First-principles data

Formula & Space group & System & Functional & Result \\
\hline
tetragonal TaNbN & P4/nmm & +2% biaxial strain in the (110) plane, other dimensions held & PBE & electronic density of states near the Fermi level (within about 0.2 eV) 0.603 states/eV per atom \\
beta-Ag$_2$HgI$_4$ & - & +2.4% biaxial strain in the (001) plane, other dimensions held & GFN1-xTB (tight binding) & strain energy E$_s$ 3.645 meV atom⁻¹; average of the two in-plane principal stresses (tension taken as positive) 0.598 GPa \\